{"formula": "decomposition of surface-bound Co(CH₂CHCH₂) to Co* and CH₂CHCH₂* on Si-terminated CoSi₂ (111)", "xc": "r2SCAN+rVV10//rev-vdW-DF2", "remark": "this method puts whole depositions too far uphill", "reaction energy (each species adsorbed separately) [eV]": 0.17}
{"formula": "reaction Al(C2H5)(Cp)* → Al(Cp)* + C2H5* on Al/Ni-terminated NiAl(110)", "xc": "rev-vdW-DF2", "remark": "this method puts whole depositions too far uphill", "reaction energy (each species adsorbed separately) [eV]": -0.05}
{"formula": "amorphous SiO2 with 4.1 OH per nm²", "case": "reaction [C2H3O2]* + Ti(NMe2)4 → NMe2* + [C2H3O2]Ti(NMe2)3 (Ti(NMe2)4 = tetrakis(dimethylamido)titanium) at a full inhibitor layer of acetic acid (bound by AcOH + OH* → C2H3O2* + H2O; 3.4 per nm²), 1.45 nm² cell", "xc": "r2SCAN+rVV10", "remark": "not checked against measurements; one patch of a glass that a learned potential made; the slab has a lower form", "reaction energy (from the separated reactants to the adsorbed products) [eV]": -0.20}
{"formula": "Si₃₆N₂₂C₂₈H₅₄ model of a-SiCN:H at 39 at% H", "case": "reaction Si-H + HF → Si-F + H2 of one molecule with one Si-H bond, 3-bond average, typical sites", "xc": "r2SCAN+rVV10", "remark": "this method missed its lab check on reaction energies; the glass is a bond-switching model", "reaction energy (from the free gas and the empty glass, with the by-product removed to the gas, negative if favourable) [eV]": -1.54}
{"formula": "the reaction CCN* → CN* + C* on Rh(211)", "xc": "RPBE//rev-vdW-DF2", "remark": "not checked against measurements", "reaction energy (each species adsorbed separately) [eV]": -0.98}
{"formula": "splitting of chemisorbed SiH₂OH into adsorbed SiHOH and a hydrogen adatom on Si-terminated MoSi₂(112) with the tetragonal structure", "xc": "rev-vdW-DF2", "remark": "not checked against measurements", "reaction energy (each species adsorbed separately) [eV]": -0.24}
{"formula": "amorphous Hf2Si2O5N2", "case": "reaction Si-N + HF → Si-F + H-N of one molecule with one Si-N bond, at one 1.7 Å bond picked as typical, with the attacked Si bonded to 2 O and 2 N, and the leaving N to 3 Si at angles of 122° and 123° to the bond", "xc": "PBE0-D3(BJ) on r2SCAN+rVV10 geometries", "remark": "the same calculation in r2SCAN+rVV10 missed its lab check on reaction energies; a learned potential made the glass; the search is unsure in glasses with a metal; the attacked bond doesn't fully break", "reaction energy (from the free gas and the empty glass, negative if favourable) [eV]": -0.18}
{"formula": "the reaction BH2* → BH* + H* on Ni(111)", "xc": "RPBE//rev-vdW-DF2", "remark": "not checked against measurements", "reaction energy (each species adsorbed separately) [eV]": -0.16}
{"formula": "hydrogen transfer from adsorbed CH₂NH₂ to the Si-terminated HfSi(210) surface (b < c < a setting) to form adsorbed CH₂NH", "xc": "RPBE//rev-vdW-DF2", "remark": "not checked against measurements", "reaction energy (each species adsorbed separately) [eV]": -0.04}
{"formula": "reaction Ta(NH)* → TaN* + H* on N-terminated ε-TaN(10-11)", "xc": "rev-vdW-DF2", "remark": "this method puts whole depositions too far uphill", "reaction energy (each species adsorbed separately) [eV]": -0.81}
{"formula": "molybdenum (110) surface with an ordered (2×1) oxygen adlayer in three-fold hollows at half-monolayer coverage", "case": "reaction H2 → H* + H* (with one H going to the surface's O), A = 1.12 nm² per cell", "xc": "RPBE//r2SCAN+rVV10", "remark": "not checked against measurements", "reaction energy (from the separated reactants to the adsorbed products) [eV]": 0.10}
{"formula": "a-HfO₂ slab with 6.7 surface OH per nm²", "case": "reaction O-H* + HfCpCl3 → O-HfCl3* + CpH (HfCpCl3 = trichloro(cyclopentadienyl)hafnium) at a full inhibitor layer of bis(dimethylamino)dimethylsilane (bound by SiMe2(NMe2)2 + H* → SiC4H12N* + C2H7N; 1.7 per nm²), less one molecule per cell,, A = 1.19 nm² per cell", "xc": "HSE06-D3(BJ)//r2SCAN+rVV10", "remark": "not checked against measurements; one patch of a glass that a learned potential made; other bonds change too", "reaction energy (from the separated reactants to the separated products) [eV]": -0.86}
{"formula": "Ge(111) with a single hydrogen atom chemisorbed on each first-layer germanium atom", "case": "etch step F2(g) → F (on the site's neighbour Ge and a further Ge) + F (on the site's own Ge), with the surface's Ge-Ge parted (the first reaction of F2 near the Ge-Ge back bond of (*Ge)3GeF), simulation cell of 1.25 nm²", "xc": "HSE06-D3(BJ)//r2SCAN+rVV10", "remark": "not checked against measurements", "reaction energy (from the separated reactants to the product) [eV]": -4.30}
{"formula": "Si(110), with one H on each top Si atom", "case": "etch step (*Si)(*SiH)2SiH + H(g) → (*SiH)2SiH2 + *Si• (H• breaking the Si-Si back bond), 1.25 nm² cell", "xc": "r2SCAN+rVV10", "remark": "not checked against measurements", "reaction energy (from the separated reactants to the product) [eV]": -0.94}
{"formula": "Al–amidinate bond cleavage on Al/Co-terminated CoAl(110) (Al(iPr-amd)(CH₃)* → Al(CH₃)* + iPr-amd*)", "case": "iPr-amd: N,N'-diisopropylacetamidinate", "xc": "rev-vdW-DF2", "remark": "this method puts whole depositions too far uphill", "reaction energy (each species adsorbed separately) [eV]": -0.13}
{"formula": "elementary step Si(CH₃)(OH)* + * → CH₃* + SiOH* on Ru(0001)", "xc": "rev-vdW-DF2", "remark": "not checked against measurements", "reaction energy (each species adsorbed separately) [eV]": -0.30}
{"formula": "CH₃CH(CH₃)CH₃* → CH₃CH(CH₂)CH₃* + H* on the Al-terminated RuAl(100) surface", "xc": "RPBE//rev-vdW-DF2", "remark": "not checked against measurements", "reaction energy (each species adsorbed separately) [eV]": 0.25}
{"formula": "elementary step CCCCC* → CCC* + C2* on IrAl(110) with mixed Al/Ir termination", "xc": "r2SCAN+rVV10//rev-vdW-DF2", "remark": "not checked against measurements", "reaction energy (each species adsorbed separately) [eV]": -0.25}
{"formula": "the reaction SiF4* → SiF3* + F* on Ir(211)", "xc": "r2SCAN+rVV10//rev-vdW-DF2", "remark": "not checked against measurements", "reaction energy (each species adsorbed separately) [eV]": -0.37}
{"formula": "the reaction CH3CH2CH2* → CH3CHCH2* + H* on Ru/Si-terminated CsCl-type RuSi(110)", "xc": "r2SCAN+rVV10//rev-vdW-DF2", "remark": "not checked against measurements", "reaction energy (each species adsorbed separately) [eV]": -0.05}
{"formula": "amorphous Al2O3 with 7.2 OH per nm²", "case": "reaction O-H* + MoO2Br2 → O-MoO2Br* + HBr at a full inhibitor layer of acetylacetone (enol) (bound by Hacac + OH* → C5H7O2* + H2O; 3.6 per nm²), less one molecule per cell,, 1.11 nm² cell", "xc": "optB88-vdW//r2SCAN+rVV10", "remark": "not checked against measurements; one patch of a glass that a learned potential made; the slab has a lower form", "reaction energy (from the separated reactants to the adsorbed products) [eV]": -0.82, "reaction energy (from the separated reactants to the separated products) [eV]": -0.77}
{"formula": "4H-SiC(0001), with one H on each top Si atom", "case": "reaction Si-H* + Hf(NMe2)4 → Si-NMe2* + HfH(NMe2)3 (Hf(NMe2)4 = tetrakis(dimethylamido)hafnium), 0.98 nm² cell", "xc": "r2SCAN+rVV10", "remark": "not checked against measurements; on the hexagonally stacked one of this polytype's two terraces; the gaseous product is hardly bound there", "reaction energy (from the separated reactants to the adsorbed products) [eV]": 1.27}
{"formula": "clean W(110) surface", "case": "reaction Hf(NMe2)4 → C8H23HfN4* + H* (by C-H scission; Hf(NMe2)4 = tetrakis(dimethylamido)hafnium) at a full inhibitor layer of CF3COOH (bound by CF3COOH → C2OF3* + O* + ½ H2; 3.4 per nm²), A = 1.48 nm² per cell", "xc": "r2SCAN+rVV10", "remark": "not checked against measurements; a product has no bond to the surface, and might desorb", "reaction energy (from the separated reactants to the adsorbed products) [eV]": -1.92}
{"formula": "CCN(ads) → C2(ads) + N(ads) on Si-terminated IrSi(011) (axes b < a < c)", "xc": "rev-vdW-DF2", "remark": "not checked against measurements", "reaction energy (each species adsorbed separately) [eV]": 1.38}
{"formula": "elementary step CH₃NH₂* + * → CH₃NH* + H* on C54-TiSi₂(111) with Si termination", "xc": "r2SCAN+rVV10//rev-vdW-DF2", "remark": "not checked against measurements", "reaction energy (each species adsorbed separately) [eV]": -0.39}
{"formula": "bare β-Si3N4(0001)", "case": "reaction InMe3 → InMe2* + Me* (dissociative adsorption), in-plane supercell area of 1.50 nm²", "xc": "rev-vdW-DF2//r2SCAN+rVV10", "remark": "not checked against measurements; other bonds change too", "reaction energy (from the separated reactants to the product) [eV]": -5.61}
{"formula": "SiCl₂CH₃* → CH₃* + SiCl₂* on Si-terminated TaSi₂(101̄2)", "xc": "r2SCAN+rVV10//rev-vdW-DF2", "remark": "not checked against measurements", "reaction energy (each species adsorbed separately) [eV]": -0.01}
{"formula": "organosilicate glass (SiCOH) with CH3/Si = 2/3 (Si₂₇C₁₈O₄₅H₅₄ model)", "case": "reaction Si-O + HCl → Si-Cl + H-O of one molecule with one Si-O bond, representative scissile bond of 1.62 Å, attacked Si center bearing 3 O and 1 C, departing O 2-fold coordinated by Si with a bond angle of 150°", "xc": "r2SCAN on r2SCAN+rVV10 geometries", "remark": "the same calculation in r2SCAN+rVV10 missed its lab check on reaction energies; the glass is a bond-switching model", "reaction energy (from the free gas and the empty glass, negative if favourable) [eV]": 0.74}
{"formula": "elementary step CH₂CCH₂* + * → CH₂CCH* + H* on Cu(111)", "xc": "RPBE//rev-vdW-DF2", "remark": "not checked against measurements", "reaction energy (each species adsorbed separately) [eV]": 0.25}
{"formula": "SiClCH₃* → SiCH₃* + Cl* step on the Si-terminated RhSi(011) slab (MnP prototype, axes b < a < c)", "xc": "r2SCAN+rVV10//rev-vdW-DF2", "remark": "not checked against measurements", "reaction energy (each species adsorbed separately) [eV]": -0.02}
{"formula": "TiN(111) terminated by a full O overlayer where the next N plane would sit, with one H per three O", "case": "reaction O-H* + HfCp(OMe)3 → O-Hf(C5H5)(OMe)2* + MeOH (with further changes of bonds; HfCp(OMe)3 = (cyclopentadienyl)trimethoxohafnium), A = 0.93 nm² per cell", "xc": "rev-vdW-DF2//r2SCAN+rVV10", "remark": "not checked against measurements", "reaction energy (from the separated reactants to the adsorbed products) [eV]": -1.38}
{"formula": "surface reaction SiCl₂OCH(CH₂N(CH₃)₂)(CH₃)(ads) → SiClOCH(CH₂N(CH₃)₂)(CH₃)(ads) + Cl(ads) on δ-Ni₂Si(100) (Ni termination, b < a < c setting)", "xc": "r2SCAN+rVV10//rev-vdW-DF2", "remark": "not checked against measurements", "reaction energy (each species adsorbed separately) [eV]": -0.11}